When a neutral P vacancy (VP) in K2CuP in Cmcm, No. 63 (32-atom cell, μi = μi(pure element)) is calculated with SevenNet-0+D3(BJ) (machine-learned potential), the energy of formation is 3.03 eV.
We ran revTPSS on a (010)-oriented MgHg2S3 surface in Imm2, No. 44 (18.4 Å thin film) and found that its ionisation energy is 6.03 eV.
When the (100) surface of Li2RaGeSe4 in I-42m (10.5 Å film) is calculated with hybrid DFT (HSE06), the computed minimum direct energy gap is 2.695 eV.
When Bi substituting for Sb (BiSb) in famatinite Cu3SbS4 (sublattice concentration 1/4) is calculated with DFT (LDA), the near-Fermi-level density of states (DOS, window half-width ≈ 0.4 eV) is 0.387 states/eV per atom.
When Pb substituting for In (PbIn) in InFeB2O6 in R-3, No. 148 (sublattice concentration 1/4) is calculated with DFT (LDA) (remark: not the ground state; doubtful: it includes the strain energy of another functional's geometry), the energy of substitution is 2.32 eV.
When a (110) film of Mg8La (about 14 Å thick ({100} on the underlying cubic axes), with Ca for the outermost Mg) is calculated with BEEF-vdW, the E_vac − EF is 3.23 eV.
When ZnPb3Si2 in Pn-3m is calculated with DFT (r2SCAN), the heat of formation is 0.45 eV/atom.
When Ga2Al3BSb6 in Cm, No. 8 is calculated with MACE-MPA-0 (machine-learned potential), the modulus of rigidity (Hill average) is 24.42 GPa, the Young's modulus (Voigt–Reuss–Hill average) is 63.73 GPa, the ω_max(Γ) of the simulation cell is 410.3 cm^-1, the isotropic Poisson ratio (VRH) is 0.305, the HV (empirical estimate) is 3.687 GPa and the polycrystalline P-wave velocity is 4.271 km/s.
When neutral P on the Ga site (PGa) (site 2 of 6) in Ga3PAs2 in P3m1, No. 156 (36-atom cell, μi = μi(pure element)) is calculated with DFT (LDA) (remark: doubtful: it includes the strain energy of another functional's geometry), the energy of formation is 2.48 eV.
We ran evGW0@r2SCAN on Pd substituting for Y (PdY) in beta-Y2Si2O7 (sublattice concentration 1/6) (remark: doubtful) and found that its computed widest DOS gap near the Fermi level EF is 3.435 eV.
When LiSb3O8 in P21/c, No. 14 is calculated with DFT (r2SCAN), the computed widest DOS gap near the Fermi level EF is 1.967 eV and the computed energy gap between occupied and unoccupied states is 1.967 eV.
When Ge substituting for Si (site 7 of 10) in Sn2Si5 in P1 (1 in 20) is calculated with PET-MAD-S 1.6 (machine-learned potential), the energy of substitution is -0.06 eV.
We ran DFT (LDA) on Hg2Zn2S3Te in P3m1, No. 156 (remark: doubtful: it includes the strain energy of another functional's geometry) and found that its heat of formation is -0.43 eV/atom.
When Mg2HgZnS4 in I-42m, No. 121 is calculated with PET-OMat-S (machine-learned potential), the modulus of rigidity (Hill average) is 21.34 GPa, the Young's modulus (Voigt–Reuss–Hill average) is 56.88 GPa, the c11 is 74.97 GPa, the c12 is 49.15 GPa, the c13 is 47.79 GPa and the c33 is 70.98 GPa.
When Ba6Ni5O15 in R32, No. 155 is calculated with DFT (r2SCAN), the largest atomic spin magnetic moment is 1.619 μ_B.
When the (100) surface of NbFeNiGa in I-4m2 (3.8 Å film) is calculated with DFT (r2SCAN), the E_vac − EF is 4.00 eV.
When F substituting for S in TiS in P63/mmc (1 in 18) is calculated with DFT (PBEsol), the energy of substitution is 0.23 eV.
When Al substituting for Zn (AlZn) in NiZnAs in F-43m, No. 216 (sublattice concentration 1/8) is calculated with MS-PBEl, the near-Fermi-level density of states (DOS, window half-width ≈ 0.4 eV) is 0.380 states/eV per atom.
When Pd2Ni in C2/m is calculated with MS1, the near-Fermi-level density of states (DOS, window half-width ≈ 0.2 eV) is 0.917 states/eV per atom, the spin polarization P close to the Fermi level is -63.31 % and the largest atomic spin magnetic moment is 1.035 μ_B.
When SrZrPt2 in P4/mmm is calculated with PET-MAD-S 1.6 (machine-learned potential), the modulus of rigidity (Hill average) is 35.55 GPa, the Young's modulus (Voigt–Reuss–Hill average) is 94.14 GPa, the c11 is 139.6 GPa, the c12 is 85.18 GPa, the c13 is 49.55 GPa and the c33 is 155.9 GPa.
We ran PET-MAD-S 1.6 (machine-learned potential) on BaIrGe in P213, No. 198 and found that its wavenumber of the lowest-lying optical phonon at the Brillouin zone centre (negative if imaginary) is 60.34 cm^-1.
When BaCO3 in Ama2, No. 40 is calculated with PBEsol+D3(BJ), the computed widest DOS gap near the Fermi level EF is 4.253 eV and the computed energy gap between occupied and unoccupied states is 4.253 eV.
When TaMoN2 in P2, No. 3 is calculated with DFT (PBEsol), the cell volume per atom is 10.3 Å³ per atom.
We ran rVV10 on a neutral Se vacancy (VSe) (site 2 of 5) in HfPt3S3Se5 in Cm, No. 8 (24-atom supercell) (remark: doubtful: it relaxed to a cell whose proportions differ from the given one's by over 8%) and found that its near-Fermi-level density of states (DOS, window half-width ≈ 0.4 eV) is 0.273 states/eV per atom.
When a (100)-oriented film of AuCu2In4 (thickness ≈ 11 Å, indices referred to the ordered cell, Ag substituted for the outermost In) is calculated with optB88-vdW, the E_vac − EF is 4.37 eV.
When In substituting for Ga (InGa) (9-fold site) in Nb5Ga4 in P63/mcm, No. 193 (sublattice concentration 1/16) is calculated with DFT (PBEsol), the energy of substitution is 1.05 eV.
We ran PET-MAD-S 1.6 (machine-learned potential) on Cs2TiBr5I in I4mm, No. 107 and found that its modulus of rigidity (Hill average) is 4.96 GPa, its Young's modulus (Voigt–Reuss–Hill average) is 12.98 GPa, its c11 is 19.62 GPa, its c12 is 4.69 GPa, its c13 is 9.63 GPa and its c33 is 14.27 GPa.
We ran HSE12s on a (10-10)-oriented La3Pd2NiSn3 surface in P-62m, No. 189 (6.6 Å thin film) and found that its near-Fermi-level density of states (DOS, window half-width ≈ 0.2 eV) is 0.654 states/eV per atom.
We ran hybrid DFT (HSE06) on cubic perovskite BaMoO3 and found that its computed band gap Eg is 0.00 eV.
When a neutral W vacancy in VWMoRu in F-43m (32-atom cell, from the pure elements) is calculated with hybrid DFT (HSE06) (remark: doubtful: it includes the strain energy of another functional's geometry), the energy of formation is 1.17 eV.
We ran hybrid DFT (HSE06) on Cd substituting for Si (CdSi) in Si2N2O in Cmc21, No. 36 (sublattice concentration 1/16) and found that its unit-cell parameter a is 9.038 Å, its b-axis lattice constant is 5.509 Å, its lattice parameter c is 4.908 Å, its average of the 4 shortest interatomic distances from the doping site is 2.120 Å and its ΔV/V (per-atom volumes) is 2.755 %.
When I substituting for Se (ISe) in rock-salt ScSe (sublattice concentration 1/16) is calculated with r2SCAN+SOC, the energy of substitution is 2.66 eV.